| Crystal | Space group | Case | Functional | Remark | Result |
|---|---|---|---|---|---|
| elementary step Mo(NH2)I4* → Mo(NH)I4* + H* on β-Mo2N(001) (Mo/N termination) | - | - | harmonic transition-state theory on rev-vdW-DF2 | this method missed its lab check on barriers; a pose with a barely broken bond is lower; close to its periodic image, so may depend on the cell's size | base-10 logarithm of the per-site reverse rate constant in s⁻¹ at 300 °C and unit coverages 3.6 |
| 3C-SiC (space group F-43m) doped with 1.8×10²¹ cm⁻³ Te occupying 3.7% of the C sites | - | periodic array of neutral dopants, at the undoped r2SCAN lattice, no spin-orbit coupling | HSE06 on r²SCAN geometries | not checked against measurements; one dopant per cell can't show mixed charge states | number of free electrons donated by each dopant atom 2 |
| NH3* → NH2* + H* on Ru(10-11) | - | - | RPBE//rev-vdW-DF2 | - | forward barrier E_a,fwd, referenced to the adsorbed reactant 1.05 eV; apparent activation energy relative to the gas-phase reactant 0.33 eV |
| excess In atom dissolved in fluorosilicate glass (SiOF) at 7% F | - | charge 0, mean over cells' lowest sites | r2SCAN meta-GGA | not checked against measurements; the glass is a bond-switching model | heat of solution relative to bulk In 2.19 eV; E_sol (ref. free In atom) -0.20 eV |
| amorphous indium-zinc oxide (2:1 In:Zn) | - | In atom (bonded to 5 O at 2.01 to 2.27 Å), defect-free, quenched sample 1 | r2SCAN meta-GGA | such values missed their lab check, which had only other elements; a learned potential made the glass | ¹¹⁵In quadrupolar coupling constant C_Q -258 MHz; η (EFG) 0.51 |
| Si at the Σ9 symmetric tilt GB in fcc Ir with boundary plane (221) and tilt axis [1-10] | - | interstitial, 4.51 solute atoms per nm² | PBEsol + SOC + Landauer transport | the same calculation in r2SCAN missed its lab check on pure metals' clean boundaries; may not be converged | solute-induced increase in specific grain boundary resistance 0.052 fΩ m²; Sharvin-corrected specific resistance 0.724 fΩ m²; mean electron reflection probability 57.5 %; area-normalized Landauer conductance 0.7951 ×10¹⁵ S/m² |
| non-polar orthorhombic (Pbcn) Hf0.5Zr0.5O2 with Ti on 12.5% of the cation sites | - | stress-free, one quasi-random Hf14Zr14Ti4O64 cell | DFT (PBEsol) | not checked against measurements | energy relative to the polar o-phase (Pca2_1) 44.0 meV per formula unit |
| antiparallel bilayer of WS2 on MoS2 midway between AbA BaB and AbA CbC stacking | - | sites lettered from the bottom, anions in capitals, strained to a common lattice, doped by two symmetric gates, carriers at 300 K, atoms held fixed | rev-vdW-DF2 | not checked against measurements | electronic free energy relative to AbA BaB stacking with 3×10¹³ holes per cm² 22.44 meV per unit cell; electronic free energy relative to AbA BaB stacking with 1×10¹³ holes per cm² 21.95 meV per unit cell; electronic free energy relative to AbA BaB stacking with 0.3×10¹³ holes per cm² 21.70 meV per unit cell; electronic free energy relative to AbA BaB stacking with no carriers 21.59 meV per unit cell; electronic free energy relative to AbA BaB stacking with 0.3×10¹³ electrons per cm² 21.60 meV per unit cell; electronic free energy relative to AbA BaB stacking with 1×10¹³ electrons per cm² 21.67 meV per unit cell |
| VSi2 | P6_222 | (11-22) face, outer planes as cut: VSi2/Si/VSi/VSi2 at depths of 0.0/1.2/1.3/1.6 Å | rev-vdW-DF2 | not checked against measurements | surface energy 2.5 J/m^2 |
| gas-phase reaction HfCp(OMe)3 → HfCp(OMe)2 + OMe | - | - | ωB97M(2)//PBE0-D3(BJ) | not checked against measurements | ΔH_diss(298 K) of the bond 467.4 kJ/mol |
| SiO2 (amorphous, ordinary density, from bond switching) | - | one H2O molecule, at one cell's bottleneck, in a ring of 8 Si and 8 O atoms, centred 2.4 Å from the nearest atom of the undisturbed glass, closest contact H to O 1.85 Å, at the transition state | r²SCAN+rVV10 | the glass is a bond-switching model | 7th highest guest harmonic frequency in the frozen-host approximation 260 cm^-1; 8th highest guest harmonic frequency in the frozen-host approximation 200 cm^-1 |
| the gas-phase reaction WCl2(OH)4 → WCl(OH)4 + Cl | - | - | a collision-limit estimate on CCSD(T)//PBE0-D3(BJ) | not checked against measurements | log10 of an upper bound on the high-pressure rate constant in s⁻¹ at 200 °C -11.0; log10 of an upper bound on the high-pressure rate constant in s⁻¹ at 300 °C -6.1; log10 of an upper bound on the high-pressure rate constant in s⁻¹ at 400 °C -2.7 |